First-principles data

crystal, case, method, result
Ge-doped monoclinic ZrO₂ (P21/c) with 6.25% of cation sites substituted, "εxx = εyy = +2% referred to the polar phase's (001) plane, this phase's own lowest-energy orientation, one SQS realization, Zr₃₀Ge₂O₆₄", r²SCAN+rVV10, effective coordination number of Ge 5.3; mean bond length of Ge 1.911 Å; effective coordination number of Zr 6.5; mean bond length of Zr 2.133 Å; effective coordination number of O 3.2; mean bond length of O 2.117 Å
tetragonal (P42/nmc) Hf0.5Zr0.5O2 with Ge on 6.25% of the cation sites, "clamped to the polar phase's (001) plane at -1% biaxial strain, in its own lowest orientation, one quasi-random Hf15Zr15Ge2O64 cell", r²SCAN+rVV10, effective coordination number of Ge 4.0; mean bond length of Ge 1.789 Å; effective coordination number of Hf 6.3; mean bond length of Hf 2.113 Å; effective coordination number of Zr 6.6; mean bond length of Zr 2.137 Å